{"formula": "orthorhombic CsRbMgSn", "sg": "Amm2", "xc": "DFT-r2SCAN", "effective mass of holes in the b direction [m_e]": 1.2, "hole eff. mass (a direction) [m_e]": 3.0, "c-axis hole mass mh,c [m_e]": 5.0}
{"formula": "ZrRuGa", "sg": "P-62m", "xc": "DFT-r2SCAN", "mean imaginary part of the interband dielectric function from 800 to 2500 nm": 23}
{"formula": "tetragonal Hf2Ni3PdAl2", "sg": "P-4m2", "xc": "DFT-r2SCAN", "ρ_calc [g/cm3]": 9.96}
{"formula": "Rb2KPuBr6", "sg": "P21/c", "xc": "r²SCAN+rVV10", "average volume per atom [Å³/atom]": 37}